monoclinic Fe12Sb2O21 in P2/c by r2SCAN+U -> theoretical band gap 2.16 eV